compound & space group & system & method & remark & result \\
\hline
BeZnS$_2$ & P3m1 & [1$\bar{1}$00] axis strained by -3%, remaining dimensions unchanged & PBEsol & - & energy relative to the unstrained structure 7.581 meV atom⁻¹; uniaxial stress (tension positive) -4.522 GPa \\
HfZrO$_4$ & Pmn2$_1$ & [100] axis strained by +3%, remaining dimensions unchanged & PET-OMAD-S (machine-learned potential) & - & energy relative to the unstrained structure 8.373 meV atom⁻¹; uniaxial stress (tension positive) 8.747 GPa \\
CaC2-type BaO$_2$ & - & -0.75% [001] uniaxial strain & PBEsol & - & energy relative to the unstrained structure 0.392 meV atom⁻¹; uniaxial stress (tension positive) -1.075 GPa \\
YScInN3 & P3m1 & -3% biaxial strain in the (0001) plane & LDA & - & energy relative to the unstrained structure 31.80 meV atom⁻¹; mean in-plane stress σ$_∥$ (positive = tensile) -14.39 GPa \\
RuIn$_3$ & P4$_2$/mnm & (110)-plane biaxial strain: -2.4% & PET-OMat-S (machine-learned potential) & - & energy relative to the unstrained structure 13.54 meV atom⁻¹; mean in-plane stress σ$_∥$ (positive = tensile) -4.045 GPa \\
K2TaNbO6 & Imm2 & -2% biaxial strain in the (010) plane & r2SCAN & doubtful: the cell's symmetry or starting geometry may have kept it from a lower structure & energy relative to the unstrained structure 10.34 meV atom⁻¹; mean in-plane stress σ$_∥$ (positive = tensile) -7.495 GPa \\
Y2CBr2 & R-3m & +1.2% shear strain between [11-20] and [0001] & PET-MAD-S 1.6+D3(BJ) (machine-learned potential) & - & energy relative to the unstrained structure 0.091 meV atom⁻¹; stress in shear 0.109 GPa \\
NbAsS & Immm & -1.5% uniaxial strain along [001] & SevenNet-0 (machine-learned potential) & - & energy relative to the unstrained structure 1.097 meV atom⁻¹; uniaxial stress (tension positive) -1.334 GPa \\
Ba2LaRuO6 & R-3 & +2% [11-20] uniaxial strain & PET-OMat-S (machine-learned potential) & not the ground state & energy relative to the unstrained structure 1.939 meV atom⁻¹; uniaxial stress (tension positive) 2.207 GPa \\
Ga$_2$S$_2$Te & I4$_1$md & (110)-plane biaxial strain: +1.5% & MACE-MPA-0 (machine-learned potential) & - & energy relative to the unstrained structure 1.914 meV atom⁻¹; mean in-plane stress σ$_∥$ (positive = tensile) 0.732 GPa \\
Sc$_3$InN$_4$ & Pmmm & (010)-plane biaxial strain: +1.2% & PBEsol & - & energy relative to the unstrained structure 3.932 meV atom⁻¹; mean in-plane stress σ$_∥$ (positive = tensile) 4.502 GPa \\
SnSSe & I4$_1$md & +1% [110] uniaxial strain & BLYP & - & energy relative to the unstrained structure 0.239 meV atom⁻¹; uniaxial stress (tension positive) 0.311 GPa \\